DFT results

I₂PdSe₆ (-112) (P-1) by r2SCAN+rVV10 => surface formation energy 0.3 J/m²
Ba₄Nb₄O₁₁ (001) (P4/mmm) by r2SCAN meta-GGA => surface formation energy 1.1 J/m²
Cl₅K (010) (P-1) by r2SCAN+rVV10 => surface formation energy 0.1 J/m²
AsSZr (010) (Immm) by r2SCAN+rVV10 => surface formation energy 1.0 J/m²
ordered Ga₁.₅Al₀.₅O₃ (010) (P-1) by r2SCAN meta-GGA => surface formation energy 0.8 J/m²
Se₆Sn₅ (100) (C2/m) by r2SCAN+rVV10 => surface formation energy 0.3 J/m²
Ti3WC4 (R-3m), (01-18) surface by r2SCAN meta-GGA => surface formation energy 1.6 J/m²
Al₂Fe₃Ge (10-12) (P6₃/mmc) by r2SCAN meta-GGA => surface formation energy 1.6 J/m²
MgRu₄Ta₃ (010) (Pmmm) by r2SCAN meta-GGA => surface formation energy 2.4 J/m²
alpha-AlH₆Na₃ (011) by r2SCAN meta-GGA => surface formation energy 0.5 J/m²
AgAsO₃ (0001) (R-3) by r2SCAN meta-GGA => surface formation energy 0.5 J/m²
Li₂SiSrTe₄ (211) (I-42m) by r2SCAN meta-GGA => surface formation energy 0.4 J/m²
MgB4 (Pnma), (001) surface by r2SCAN+rVV10 => surface formation energy 2.7 J/m²
Al₃As₂CuSe₂ (001) (P-4m2) by r2SCAN meta-GGA (remark: may be polar) => surface formation energy 1.1 J/m²
LiZnPS4 (I-4), (112) surface by r2SCAN meta-GGA => surface formation energy 0.4 J/m²
C12H7O3F (P-1), (10-1) surface by r2SCAN+rVV10 => surface formation energy 0.2 J/m²